First-principles data

optB88-vdW//rev-vdW-DF2 gives the elementary step SiH₂Cl₂* → SiHCl₂* + H* on the Ir-precovered (19.1 per nm²) Si-terminated IrSi(011) surface, axes b < a < c (supercell area of 1.57 nm²) (remark: not checked against measurements; the surface itself rearranges; it may split as it lands; an adsorbed state may be short-lived) a ΔEr (each adsorbed species calculated separately) of -2.02 eV.

r2SCAN+rVV10 gives TaCl5 adsorbed on fluorinated anatase TiO2(101), with 5.2 terminal F and 5.2 bridging F per nm² (coverage 0.86 per nm², intact) a shortest bond from adsorbate Ta to surface F of 2.28 Å and a largest change in Ta-Cl bond length on adsorption of 0.066 Å.

DFT (PBEsol) gives diffusion of the Zr_{Ni}-V_{Ni} complex in nickel (path: the lowest for long-range travel) (remark: the same calculation in RPBE missed its lab check) an activation volume for migration (positive when the barrier increases with pressure) of 2.2 Å³, a dE_m/dε for in-plane biaxial strain, (111) plane (ε > 0 in tension, min. over orientations) of -61 meV/%, a maximum ∂Em/∂ε_biax over orientations, (111) plane, tensile strain positive of -26 meV/%, a min. dE_m/dε over orientations (uniaxial stress ∥ [100], tensile ε > 0) of -94 meV/% and a (∂Em/∂ε)_max over orientations, uniaxial stress along [100], tension positive of 62 meV/%.

ωB97M-V/C-PCM//B3LYP-D4 predicts that the aqueous cleavage of the Si-N bond of SiF3-NHSi(NH2)3 (a cluster model of silicon nitride) by water (3 further explicit waters, in pure water, associative path) (remark: this method missed its lab check; ωB97M-V's Si-N barriers are far below those from measured etch rates) has a Gibbs free energy barrier at 25 °C (largest rise from the reactants or any preceding minimum) of 56.9 kJ/mol and a per-bond log10 TST rate (rate in s⁻¹) in water alone at T = 25 °C of 2.8.

DD-r2SCAN gives B on Ga's site next to Ga on As's site in zinc-blende GaAs (space group F-43m) (in its lowest form at each charge) a charge-state +1 relaxation volume, Fermi level pinned to the valence band edge of -10.9 Å³, a relaxation volume in charge state +1 with the Fermi level at the conduction band minimum of 7.4 Å³, a minimum dE_f/dε over defect orientations for biaxial tensile strain in the (001) plane, q = +1, EF at the VBM of 51 meV/%, a (dE_f/dε_∥)_max over orientations, (001) biaxial strain, tension positive, q = +1, EF = E_VBM of 62 meV/%, a strain sensitivity of the defect formation energy under [110] uniaxial tensile stress, signed minimum over orientations (q = +1, Fermi level at VBM) of -3 meV/% and a formation energy change per unit tensile strain under [110] uniaxial stress, highest value over orientations, q = +1, EF at the valence band maximum of 64 meV/%.

PBEsol on HSE06 geometries predicts that the complex formed by a vacancy on the O sublattice and Ta on the Zr site in monoclinic zirconium oxide (space group P2₁/c, no. 14) (charge 0, spin 1/2, on the O site with 4 Zr at a mean 2.21 Å, about C1 symmetry, nucleus: Zr with 7 O at 2.05 to 2.27 Å, 3.42 Å from the atom with the most spin) (remark: not checked against measurements) has a ⁹¹Zr quadrupole coupling constant CQ of -23.5 MHz.

HSE06 ΔSCF on r2SCAN+rVV10 geometries gives an Al atom (bonded to O and 2 C, and to Ge of the surface) of intact adsorbed AlMe2(OiPr) on p(2×2) asymmetric-dimer reconstruction of clean Ge(100) (surface concentration Γ = 0.78 nm⁻²) (remark: its lab check passed, but had no case like this; its calibration, in a metal, may not carry over) an Al 2p3/2 BE (vs. E_vac of the adsorbate-free surface, one-point calibration to experiment) of 77.50 eV.

r2SCAN meta-GGA predicts that an Pd atom occupying an Ru site in amorphous Ru₅₀Ti₅₀ (averaged over sites) (remark: not checked against measurements; a learned potential made the glass) has a substitution energy relative to bulk Pd and bulk Ru of -0.13 eV.

rev-vdW-DF2 predicts that an ordered monolayer of the phosphonic acid C8H19O3P (R-PO(OH)2 → RPO3H* + H*, R = octyl, H* on a surface anion) on uncovered (110) surface of SnO₂ with the rutile structure (areal density 2.33 nm⁻², 1-molecule supercell) (remark: this kind of calculation missed its lab check; sensitive to the slab's thickness; protons moved, so the layer isn't quite the equation's product) has a monolayer height, measured from the uncoated surface's highest atom to the molecules' highest atom with H omitted of 6.1 Å.

PBE0-D3(BJ)//ωB97X-D3(BJ) gives the bimolecular gas-phase exchange AlH(CH₃)₂ + SiH₄ → AlH₂(CH₃) + SiH₃CH₃ (remark: not checked against measurements) an enthalpic barrier at 298 K from infinitely separated reactants along the singlet reaction path of 75.1 kJ/mol.

r2SCAN-D4/SMD//B3LYP-D4 gives the aqueous cleavage of the Sc-N bond of ScCl2(H2O)-NHSc(OH)2(H2O) (a cluster model of ScN) by H3PO4 (3 further explicit waters, etchant at 1 mol/L, a path on which the metal first binds the new group) (remark: this method missed its lab check; includes the metal's uptake of water; the metal may hold too few waters; forms with a further bridge, which can be much lower, were left out) a Gibbs free energy of association of the separated reactants into the reactant complex at 25 °C of -117.3 kJ/mol, a ΔG of TS1 for Sc-O bond formation at 25 °C with respect to the separate reactants of -104.1 kJ/mol, a ΔG of the intermediate vs. separated reactants (bond intact, new ligand other than H2O on the metal, 25 °C) of -148.0 kJ/mol and a free energy of the product complex with respect to the isolated reactants at 25 °C of -202.6 kJ/mol.

HSE06 hybrid DFT gives N on O's site next to Sc on Hf's site in monoclinic HfO2 (space group P21/c) (charge +1, spin 1/2, on the O site with 3 Hf at a mean 2.08 Å, about C1 symmetry, nucleus: O with 2 Hf at 2.02 to 2.10 Å and 1 Sc at 2.10 Å, 2.63 Å from the atom with the most spin) a spin-up minus spin-down p occupation in the atom's PAW sphere of 0.019 electrons.

r2SCAN-D4/SMD//B3LYP-D4 gives wet-chemical cleavage of Si(OSiH₃)(SiH₃)₂-H at the Si-H bond by OH⁻ together with N(CH₃)₄⁺ in aqueous medium, as a model of native oxide on Si (reactants plus 3 explicit H2O, preformed etchant complex conc. 1 M, associative mechanism) (remark: this method missed its lab check; in ωB97M-V/SMD it lies below a neighboring minimum, so is no barrier from that side) a G_rel of the 3rd TS (H transfer, T = 25 °C, zero at separated reactants) of 7.3 kJ/mol.

B3LYP-D4/C-PCM predicts that the aqueous cleavage of the Ti-N bond of Ti(OH)3-NHTi(OH)3 (a cluster model of the oxidised surface of a nitride of Ti) by NH2OH (by its O) (3 further explicit waters, etchant at 1 mol/L, a path on which the metal first binds the new group) (remark: this method missed its lab check; rough, as its top isn't a saddle; the metal has fewer neighbors than in many solids, so may react far more easily than its film; the metal may hold too few waters; ωB97M-V's barriers on metals are below measured ones; forms with a further bridge, which can be much lower, were left out) has a free energy rise between the two structures that determine the ωB97M-V barrier (25 °C) of 16.5 kJ/mol.

HSE06 hybrid DFT predicts that an O vacancy with added N near the interface of amorphous Al2O3 on ZnO(11-20) (0.5 Å into the amorphous Al2O3 from interface 1) (remark: one site in one model; shallow levels aren't counted; the defect moves or rebonds away from this site; includes a wider rearrangement of the stack; a more oxidized form may be more stable; a charge that is stable in HSE06 wasn't tried in r2SCAN) has a q(EF = E_VBM), ZnO of 5 e and a lowest-energy charge state with the Fermi level at the ZnO CBM of -1 e.

DD-r2SCAN predicts that the complex formed by the F interstitial and Hf on the In site in IGZO (space group P2/m, no. 10) (ordered cation arrangement, at the In site with 6 O nearest neighbours, mean distance 2.19 Å, net magnetization 1 μB in charge state +1 and 0 μB in charge state 0, metastable structure in charge state +1) (remark: one vibration describes it poorly; from an extrapolated curve; such barriers missed their lab check, and real ones can be far lower) has an electron capture barrier from Marcus theory (initial charge state +1) of 0.38 eV, a classical barrier for hole capture at charge state 0 (configuration-coordinate diagram) of 0.00 eV and a Marcus hole-capture barrier, q = 0 of 0.06 eV.